Computed values

Compound, Symmetry, System, Theory, Remark, Result
tetragonal Ta₃Pt₄, "I4/mmm, no. 139", -, r2SCAN-L, -, calculated bandgap 0.0 eV
orthorhombic VWIrNi, "Pmmm, no. 47", -, HSE06, -, isotropic aggregate VS 3.069 km/s; elastic Debye temperature θD 431.9 K
rhombohedral B₇NP₆, "R3, no. 146", -, r2SCAN, without LO-TO splitting, highest Γ-point phonon frequency 861 cm^-1
hexagonal Hf₂PbC, "P6₃/mmc, no. 194", (0001) in-plane biaxial strain of +0.75%, HSE06, -, atomic volume 18 Å3/atom
monoclinic WMo₂S₄Te₂, "Cm, no. 8", +1% axial strain in the [010] direction, PET-OMat-S+D3(BJ) (machine-learned potential), -, atomic volume 20 Å3/atom
tetragonal LaGa₄, "I4/mmm, no. 139", -, vdW-DF, without LO-TO splitting, highest Γ-point phonon frequency 219 cm^-1
tetragonal TiIr₄Al₃, "I4/mmm, no. 139", -, PBEsol, -, density of states within about 0.2 eV of the Fermi energy 0.303 states/eV per atom; Voigt–Reuss–Hill shear modulus 115.9 GPa; polycrystalline Young's modulus (Hill) 300.8 GPa; elastic modulus C11 386.6 GPa; elastic modulus C12 172.1 GPa; elastic modulus C13 197.3 GPa
Sr2CuAg3Te4, C222, -, r2SCAN, -, formation enthalpy -0.8 eV atom⁻¹
monoclinic CsK₃Ag₂Sb₂, "Pm, no. 6", -, HSE06, -, D_calc 3.964 g cm⁻³; average nearest-neighbor distance 3.187 angstrom; length of lattice vector a 6.639 angstrom; b 6.442 angstrom; c-axis lattice parameter 7.176 angstrom; angle β between the conventional lattice vectors a and c 104.5 deg
YGaO3, R-3c, -, WC, -, average electron effective mass 0.51 m0
tetragonal Mn₃FeNi₂, "P4/mmm, no. 123", (110) in-plane biaxial strain of -1.5%, PBEsol, -, atomic volume 11 Å3/atom
rhombohedral Ta₂W₄Ti, "R3̄m, no. 166", -, EAM (force field), -, Voigt–Reuss–Hill shear modulus 102.7 GPa; polycrystalline Young's modulus (Hill) 267.2 GPa; elastic modulus C11 380.1 GPa; elastic modulus C12 160.6 GPa; elastic modulus C13 140.0 GPa; elastic modulus C33 370.4 GPa